- isomerization of cyclic C5* to CCCCC* over Mo(321), ring-C5: a ring of bare carbon atoms: RPBE//rev-vdW-DF2 activation barrier relative to the adsorbed reactant 0.36 eV
- the reaction CNH2* → CNH* + H* on Ru(0001): RPBE//rev-vdW-DF2 activation barrier relative to the adsorbed reactant 1.20 eV